Computed values

formula & system & functional & remark & isotropic hyperfine constant a(²⁵Mg) [MHz] & axial component b of the ²⁵Mg hyperfine tensor (A∥ = A_iso + 2b) [MHz] \\
\hline
wurtzite AlN & Mg(Al)–Li(Al) complex, charge 0, spin 3/2, about Cs symmetry, nucleus: Mg with 4 N at 2.00 to 2.08 Å, part of the defect, 2.08 Å from the atom with the most spin & PBEsol on HSE06 geometries & the isotropic part lacks core polarization & 1.22 & -0.38 \\